First-principles data

diamond cubic Si (space group Fd-3m), interstitial Sc, charge +2, spin 1/2, about C3v symmetry, nucleus: Si with 4 Si at 2.35 to 2.36 Å, 4.55 Å from the atom with the most spin, mean of 3 alike by HSE → Voronoi spin population of the atom 0.005 electrons, l = 0 projected spin population in the atom's PAW sphere 0.001 electrons, net p-electron spin within the atom's projector augmented-wave sphere 0.001 electrons
beta-Si3N4 (space group P63/m), Mg on Si's site, charge 0, spin 1, about Cs symmetry, nucleus: Si with 4 N at 1.65 to 1.77 Å, 3.56 Å from the atom with the most spin, mean of 2 alike by HSE → Voronoi spin population of the atom 0.001 electrons, l = 0 projected spin population in the atom's PAW sphere -0.001 electrons, net p-electron spin within the atom's projector augmented-wave sphere -0.001 electrons, atomic d spin population ρ_d (PAW sphere) 0.001 electrons
monoclinic HfO2 (space group P21/c), F on O's site next to a vacancy of O, charge 0, spin 1/2, on the O site with 4 Hf at a mean 2.20 Å and the O site with 3 Hf at a mean 2.08 Å, about C1 symmetry, nucleus: Hf with 6 O at 2.08 to 2.23 Å, 3.28 Å from the atom with the most spin by HSE → Voronoi spin population of the atom 0.143 electrons, net p-electron spin within the atom's projector augmented-wave sphere 0.002 electrons, atomic d spin population ρ_d (PAW sphere) 0.101 electrons
4H-CSi, F_{C}-V_{Si} associate, 4H polytype, charge -2, spin 1/2, on the hexagonal site of Si and the quasi-cubic site of C, about C1 symmetry, nucleus: F with 1 Si at 1.63 Å, part of the defect, 2.75 Å from the atom with the most spin by HSE → Voronoi spin population of the atom 0.013 electrons, net p-electron spin within the atom's projector augmented-wave sphere 0.005 electrons
alpha-quartz SiO2 (space group P3221), interstitial F, charge 0, spin 1/2, about C1 symmetry, nucleus: Si with 4 O at 1.59 to 1.62 Å, 3.63 Å from the atom with the most spin by PBEsol on HSE06 geometries → Voronoi spin population of the atom 0.008 electrons
sinoite (N2OSi2), Sb_{Si} defect, charge 0, spin 1/2, about C1 symmetry, nucleus: Si with 1 O at 1.64 Å and 3 N at 1.71 to 1.73 Å, 3.09 Å from the atom with the most spin by DD-PBE0 on HSE06 geometries → Voronoi spin population of the atom 0.000 electrons